When FeGe2 (space group I4/mcm) (-0.8% uniaxial strain along [001]) is calculated with PET-OMat-S (machine-learned potential), the cell volume per atom is 14.5 Å³/atom.

We ran GGA-PBEsol on cubic Fr2KLuI6 (space group #225) and found that its theoretical energy gap is 3.46 eV.

When rhombohedral Ge5C3 (space group #160) is calculated with PET-OMAD-S (machine-learned potential), the cell volume per atom is 14.8 Å³/atom.

We ran r²SCAN on cubic NaZnSb (sodium zinc antimonide) (space group #216) and found that its CBM effective mass is 0.04 m_e.

When rhombohedral Pb2Sn2S3Se (space group #166) is calculated with r²SCAN, the cell length a is 4.204 Å, the c lattice constant is 41.20 Å, the theoretical density is 6.532 g/cm3, the average nearest-neighbor distance is 2.954 Å, the minimum distance from Se to its nearest neighbors is 3.003 Å and the longest Se–neighbour distance in the first coordination sphere is 3.003 Å.

When cubic W3Cu (space group #223) (keeping the W3Al lattice) is calculated with GGA-PBEsol, the DOS near E_F (about ±0.2 eV) is 0.796 states/eV per atom.

We ran EDIP (force field) on 27R-carborundum (-1.6% isotropic strain within the (0001) plane) and found that its total energy per atom referenced to zero strain is 8.668 meV per atom and its avg. in-plane stress (+ = tension) is -8.528 GPa.

We ran r²SCAN on monoclinic HgN2 (space group #12) (remark: without LO-TO splitting) and found that its highest phonon wavenumber at q = 0 (without LO–TO splitting) is 2478 cm^-1.

We ran optB86b-vdW on Al2PAs (space group P3m1) and found that its cell volume per atom is 21.9 Å³/atom.

When cubic NbNiCo4 (space group #216) (keeping the NbRhCo4 lattice) is calculated with TM, the net spin moment is 0.87 μB per atom.

We ran AM05 on CaIn3Zn (space group I4mm) and found that its DOS near E_F (about ±0.2 eV) is 0.227 states/eV per atom.

We ran HSE12s on tetragonal MgAg2Cu (space group #139) (+2.4% equibiaxial strain in (110), other strain components zero) and found that its theoretical energy gap is 0.00 eV.

When Y2PtGe (space group Amm2) is calculated with GGA-PBEsol, the lowest Γ-point phonon frequency excluding acoustic modes (imaginary reported as negative) is 85.23 cm^-1.

We ran PET-OMat-S (machine-learned potential) on cubic MnNi2 (space group #227) (remark: not the ground state) and found that its cell volume per atom is 12.2 Å³/atom.

We ran PET-OMat-S (machine-learned potential) on orthorhombic NbMo2W (space group #40) and found that its ΔE_f is 0.06 eV per atom.

When Zn4SeSPo2 (space group I-4) (+1% uniaxial strain along [110]) is calculated with PET-MAD-S 1.6 (machine-learned potential), the lowest Γ-point phonon frequency excluding acoustic modes (imaginary reported as negative) is 52.48 cm^-1.

When triclinic SnPbAuI7 (space group #1) is calculated with LDA, the cell volume per atom is 35.2 Å³/atom.

When tetragonal Ag3Cu (space group #123) is calculated with MS0 (remark: doubtful), the ⟨v_F⟩ is 10.35 10⁵ m/s.

When monoclinic RuCoGa2 (space group #12) is calculated with PBEsol+DMFT, the long-time d-shell moment in the paramagnet (maximum over sites) is 0.196 μB, the largest unscreened (instantaneous) d-shell local moment is 1.416 μB and the quasiparticle mass renormalization is 1.388.

We ran HSE on monoclinic Al3BN2As2 (space group #8) and found that its ΔE_f is -0.59 eV per atom.

We ran r²SCAN+D3(BJ)-ATM+SOC on MgYAu2Zn2 (space group P-3m1) and found that its DOS near E_F (about ±0.2 eV) is 0.408 states/eV per atom.

We ran HSE12 on tetragonal diplatinum silicide (+2.4% isotropic strain within the (100) plane) and found that its DOS near E_F (about ±0.2 eV) is 0.187 states/eV per atom, its ⟨v_F⟩ is 13.98 10⁵ m/s, its total energy per atom referenced to zero strain is 12.68 meV per atom and its avg. in-plane stress (+ = tension) is 4.551 GPa.

We ran r²SCAN on Ag3B (space group P6322) and found that its DOS near E_F (about ±0.2 eV) is 0.138 states/eV per atom.

We ran GGA-PBEsol on monoclinic Ag2Cu4AsPS8 (space group #6) and found that its CBM effective mass is 0.14 m_e.